[a fit to the RPA's screening (on r2SCAN's bands)] ordered Ga₀.₂Al₀.₈As (space group I4̄, #82): inverse range of the screening = 1.18 Å⁻¹
[a fit to the RPA's screening (on r2SCAN's bands)] C-type dysprosium(III) oxide: inverse range of the screening = 1.35 Å⁻¹
[a fit to the RPA's screening (on r2SCAN's bands)] W₁₂Te₂Se₁₁S₁₁ (space group P31m, #157): inverse range of the screening = 1.33 Å⁻¹
[a fit to the RPA's screening (on r2SCAN's bands)] RaHfSe3 (space group Pnma): inverse range of the screening = 1.20 Å⁻¹
[a fit to the RPA's screening (on r2SCAN's bands)] Mg3SiO (space group C2/c): inverse range of the screening = 1.10 Å⁻¹
[a fit to the RPA's screening (on r2SCAN's bands)] GeOsSe (space group P2₁/c, #14): inverse range of the screening = 1.40 Å⁻¹
[a fit to the RPA's screening (on r2SCAN's bands)] Zn₄Ti₃Ge₃O₁₆ (space group R32, #155): inverse range of the screening = 1.40 Å⁻¹
[a fit to the RPA's screening (on r2SCAN's bands)] CuZn₂GaTe₄ (space group I4̄2m, #121): inverse range of the screening = 1.18 Å⁻¹
[a fit to the RPA's screening (on r2SCAN's bands)] YSiTe₃ (space group R3̄, #148): inverse range of the screening = 1.17 Å⁻¹
[a fit to the RPA's screening (on r2SCAN's bands)] W₁₂Po₂Se₁₁S₁₁ (space group Cm, #8): inverse range of the screening = 1.33 Å⁻¹
[a fit to the RPA's screening (on r2SCAN's bands)] NaSbTe₂ (space group Fd3̄m, #227): inverse range of the screening = 1.12 Å⁻¹
[a fit to the RPA's screening (on r2SCAN's bands)] BiAsO₄ (bismuth orthoarsenate) (space group C2/c, #15): inverse range of the screening = 1.44 Å⁻¹
[a fit to the RPA's screening (on r2SCAN's bands)] BaLuHO₂ (space group Imma, #74): inverse range of the screening = 1.36 Å⁻¹
[a fit to the RPA's screening (on r2SCAN's bands)] Al3BN4 (space group Pmn21): inverse range of the screening = 1.44 Å⁻¹
[a fit to the RPA's screening (on r2SCAN's bands)] SrZrO3 (space group Pnma): inverse range of the screening = 1.41 Å⁻¹
[a fit to the RPA's screening (on r2SCAN's bands)] MgAl₂Ta₂WN₆ (space group Cmcm, #63): inverse range of the screening = 1.49 Å⁻¹